Simulation summary

When a sheet of PdNb2S6 [C2/m] (2 layers) is calculated with PBE+D3(BJ), the energy of cleavage is 0.55 J/m².